CoFeB₂ [Amm2], biaxial ε_∥ = +1%, (100) plane by PBEsol => density of states N(E) averaged over approximately E_F ± 0.2 eV 0.660 states/eV per atom, mean Fermi velocity ⟨v_F⟩ 2.066 10⁵ m/s, electron spin polarization in an energy window around E_F -31.60 %, E_strain 1.490 meV per atom, average in-plane stress (tensile positive) 3.838 GPa
PdNiZr₂ [Pmc2₁] by optB88-vdW => density of states N(E) averaged over approximately E_F ± 0.2 eV 0.903 states/eV per atom
OsAc₂KSe₆ [Fm3̄m] by r2SCAN+SOC => density of states N(E) averaged over approximately E_F ± 0.2 eV 0.393 states/eV per atom, maximum local spin moment 1.705 μ_B, magnitude of the largest atomic orbital magnetic moment 0.116 μ_B
alpha-dititanium trioxide, ε_[11̄00] = -1.5%, uniaxial by r2SCAN => density of states N(E) averaged over approximately E_F ± 0.2 eV 0.499 states/eV per atom, E_strain 2.048 meV per atom, uniaxial tensile stress (negative in compression) -3.601 GPa
Pd3Au3In2 [Pmmm], -1.5% uniaxial strain along [001], other dimensions held by AM05 (remark: doubtful: the k-mesh, or the interpolation on it, may be too coarse) => density of states N(E) averaged over approximately E_F ± 0.2 eV 0.375 states/eV per atom
LaHgPb [P63mc] by HSE06 => density of states N(E) averaged over approximately E_F ± 0.2 eV 0.573 states/eV per atom, Voigt–Reuss–Hill shear modulus 19.08 GPa, isotropic Young's modulus in the Voigt–Reuss–Hill (VRH) scheme 50.90 GPa, c11 78.86 GPa, c12 58.03 GPa, c13 31.83 GPa
NiAs-type aluminium arsenide [P6₃/mmc], biaxially strained by +2% in the (0001) plane, cell otherwise fixed by HSE06 => density of states N(E) averaged over approximately E_F ± 0.2 eV 0.138 states/eV per atom, E_strain 9.191 meV per atom, average in-plane stress (tensile positive) 4.009 GPa
WAu4 [R-3m] by LDA => density of states N(E) averaged over approximately E_F ± 0.2 eV 0.515 states/eV per atom
GaNi₃ [I4/mmm] by SOGGA11 (remark: doubtful: the average over energy may be far from the value at the Fermi level itself, and can even change the other way) => density of states N(E) averaged over approximately E_F ± 0.2 eV 1.549 states/eV per atom
Sn₄AgAuPd₂ [P3̄m1], ε_[0001] = +1.5%, uniaxial by HSE12 => density of states N(E) averaged over approximately E_F ± 0.2 eV 0.274 states/eV per atom, uniaxial tensile stress (negative in compression) 1.751 GPa
AuV [P4/mmm], uniaxially strained by +3% along [001], zero transverse strain by PBEsol => density of states N(E) averaged over approximately E_F ± 0.2 eV 1.214 states/eV per atom, mean Fermi velocity ⟨v_F⟩ 3.480 10⁵ m/s, E_strain 10.15 meV per atom, uniaxial tensile stress (negative in compression) 7.526 GPa
InZnF₆ [R3̄], ε_[0001] = -1.2%, uniaxial by LDA => density of states N(E) averaged over approximately E_F ± 0.2 eV 1.313 states/eV per atom
CaIr2In2 [I4/mmm], +3% uniaxial strain along [001], other dimensions held by v2-sregTM => density of states N(E) averaged over approximately E_F ± 0.2 eV 0.465 states/eV per atom
IrNi2Cu2 [Imm2] by r2SCAN => density of states N(E) averaged over approximately E_F ± 0.2 eV 0.825 states/eV per atom, electron spin polarization in an energy window around E_F -37.53 %, maximum local spin moment 0.793 μ_B
Ru7Pt [Fmm2] by WC => density of states N(E) averaged over approximately E_F ± 0.2 eV 0.880 states/eV per atom
IrFe₃Si₄ [R3] by r2SCAN => density of states N(E) averaged over approximately E_F ± 0.2 eV 0.507 states/eV per atom, electron spin polarization in an energy window around E_F -79.38 %, maximum local spin moment 1.243 μ_B
AgMn₂Hf₃ [P4/mmm] by r2SCAN+rVV10 => density of states N(E) averaged over approximately E_F ± 0.2 eV 0.633 states/eV per atom
carbon ditelluride (CTe₂) [Cmce], at 4 GPa by rVV10 => density of states N(E) averaged over approximately E_F ± 0.2 eV 0.171 states/eV per atom
CdIr₇ [Fm3̄m] by WC (remark: doubtful) => density of states N(E) averaged over approximately E_F ± 0.2 eV 0.806 states/eV per atom
La2AuCdSi2 [P-6m2] by vdW-DF-cx => density of states N(E) averaged over approximately E_F ± 0.2 eV 0.840 states/eV per atom
Cu₃Ta [P6₃/mmc] by WC => density of states N(E) averaged over approximately E_F ± 0.2 eV 0.811 states/eV per atom
GaIr₃La₂Si₄ [P4̄m2], at 6 GPa by v2-sregTM => density of states N(E) averaged over approximately E_F ± 0.2 eV 0.627 states/eV per atom
In₂Ag₂Cu₄Ni [C2/m], with the lattice vectors of AuCu₄Ag₂In₂ by HSE06 => density of states N(E) averaged over approximately E_F ± 0.2 eV 0.304 states/eV per atom
W₂Zr₅ [R3̄m] by PBEsol (remark: doubtful: the cells may differ in a second way, such as a distortion that only some of them made, so their differences needn't come from the stated change) => density of states N(E) averaged over approximately E_F ± 0.2 eV 1.397 states/eV per atom, Voigt–Reuss–Hill shear modulus 35.81 GPa, isotropic Young's modulus in the Voigt–Reuss–Hill (VRH) scheme 97.55 GPa, c11 169.9 GPa, c12 93.95 GPa, c13 87.46 GPa